A15 V₃Sn in Pm-3n | DFT-LDA | density of states N(E) averaged over approximately EF ± 0.2 eV: 1.637 states/eV per atom
trigonal Ti₂W₃C₂N₃ in P3m1 | PBEsol+SOC | density of states N(E) averaged over approximately EF ± 0.2 eV: 0.457 states/eV per atom | max. atomic spin moment ms: 0.249 μ_B | largest single-atom μ_orb (magnitude): 0.003 μ_B
tetragonal CaRhSn in P4/nmm | r2SCAN meta-GGA | density of states N(E) averaged over approximately EF ± 0.2 eV: 0.628 states/eV per atom
tetragonal AuZn in I4₁/amd | HSE06 hybrid DFT | density of states N(E) averaged over approximately EF ± 0.2 eV: 0.152 states/eV per atom | average electron speed at the Fermi level: 14.30 10⁵ m/s
Ba2Zn2SiAl in P-6m2 | HSE06 hybrid DFT | density of states N(E) averaged over approximately EF ± 0.2 eV: 0.422 states/eV per atom
tetragonal Cu₃Al in I4/mmm, cell parameters taken from Co₃Al | MVS | density of states N(E) averaged over approximately EF ± 0.2 eV: 0.240 states/eV per atom | average electron speed at the Fermi level: 12.54 10⁵ m/s
Zr5Pt3 in P-4m2 | LAK | density of states N(E) averaged over approximately EF ± 0.2 eV: 0.664 states/eV per atom
orthorhombic TiRuPtCu in Pmmm | HISS | density of states N(E) averaged over approximately EF ± 0.2 eV: 0.525 states/eV per atom | average electron speed at the Fermi level: 4.142 10⁵ m/s
hexagonal Ti₄Ga₃ in P6/mmm | HSE06 hybrid DFT | density of states N(E) averaged over approximately EF ± 0.2 eV: 0.289 states/eV per atom | shear modulus (VRH average): 107.6 GPa | Young's modulus (Voigt–Reuss–Hill average): 253.2 GPa | elastic stiffness c11: 283.1 GPa | elastic stiffness c12: 51.51 GPa | elastic stiffness c13: 65.64 GPa
tetragonal CdAg₆Al in P4/mmm | rev-vdW-DF2 | density of states N(E) averaged over approximately EF ± 0.2 eV: 0.278 states/eV per atom
tetragonal Mn₂P in I4/mcm | DFT (PBEsol) | density of states N(E) averaged over approximately EF ± 0.2 eV: 1.193 states/eV per atom
Ir3Li in P4/mmm | vdW-DF-cx (remark: doubtful) | density of states N(E) averaged over approximately EF ± 0.2 eV: 0.686 states/eV per atom
rhombohedral AuBr₃ in R-3m | r2SCAN meta-GGA | density of states N(E) averaged over approximately EF ± 0.2 eV: 0.386 states/eV per atom | average electron speed at the Fermi level: 2.260 10⁵ m/s
orthorhombic YScSi₂ in Amm2 | r2SCAN+SOC | density of states N(E) averaged over approximately EF ± 0.2 eV: 0.501 states/eV per atom | average electron speed at the Fermi level: 4.459 10⁵ m/s
TiPtZn in Cmcm, on the lattice of HfPtZn | r2SCAN+D3(BJ)+SOC | density of states N(E) averaged over approximately EF ± 0.2 eV: 0.570 states/eV per atom
Ir2PdLi3 in Cmmm | DFT (PBEsol) | density of states N(E) averaged over approximately EF ± 0.2 eV: 0.785 states/eV per atom
tetragonal Hf₂RhAu₃ in P4mm, uniaxial [110] strain of +1%, laterally clamped | TM | density of states N(E) averaged over approximately EF ± 0.2 eV: 0.461 states/eV per atom | E_strained − E_unstrained: 1.725 meV/atom | σ_uniaxial (tensile > 0): 3.273 GPa
tetragonal MoSbBi in I4/mmm | rVV10 | density of states N(E) averaged over approximately EF ± 0.2 eV: 0.572 states/eV per atom
tetragonal Re₂CoZn in P4mm, cell parameters taken from Mn₂CoZn | WC | density of states N(E) averaged over approximately EF ± 0.2 eV: 0.887 states/eV per atom | average electron speed at the Fermi level: 2.499 10⁵ m/s
trigonal SnPtS₂Te₂ in P3m1, (0001) plane strained biaxially by +2%, remaining dimensions unchanged | HSE06+D3(BJ) | density of states N(E) averaged over approximately EF ± 0.2 eV: 0.167 states/eV per atom
VRuAuZn in F-43m | DFT (PBEsol) | density of states N(E) averaged over approximately EF ± 0.2 eV: 1.129 states/eV per atom | average electron speed at the Fermi level: 2.340 10⁵ m/s | spin polarization P close to the Fermi level: 36.61 % | max. atomic spin moment ms: 1.156 μ_B
YZr2N3 in I4/mmm, +1% biaxial strain in the (001) plane, other dimensions held | DFT (PBEsol) | density of states N(E) averaged over approximately EF ± 0.2 eV: 0.274 states/eV per atom | E_strained − E_unstrained: 4.464 meV/atom | average in-plane stress (σxx + σyy)/2 (tensile > 0): 5.559 GPa
orthorhombic V₅Pb in Cmmm | HSE06 hybrid DFT | density of states N(E) averaged over approximately EF ± 0.2 eV: 0.556 states/eV per atom
cubic CuHf₃N₄ in Pm-3m | HSE12s | density of states N(E) averaged over approximately EF ± 0.2 eV: 0.245 states/eV per atom | shear modulus (VRH average): 153.9 GPa | Young's modulus (Voigt–Reuss–Hill average): 388.0 GPa | elastic stiffness c11: 486.5 GPa | elastic stiffness c12: 161.8 GPa | elastic stiffness c44: 148.6 GPa